Simulation summary

MACE-MPA-0 (machine-learned potential) run on rhombohedral Y2Fe17 [R-3m], neutral Y vacancy, 38-atom cell, Y-rich finished: defect formation energy = 4.81 eV
PET-OMat-S (machine-learned potential) run on CuIrHfSc [F4̄3m] finished: V/N = 17.1 Å³ per atom
MACE-MPA-0 (machine-learned potential) run on AlV₈Ge₂ [C2/m] finished: V/N = 13.6 Å³ per atom
HSE06 run on Zr2WTi2C5 [R3m], Al substituting for Zr (site 1 of 2), 1 in 8 (remark: doubtful: the cell isn't fully relaxed) finished: substitution energy E_sub = 3.25 eV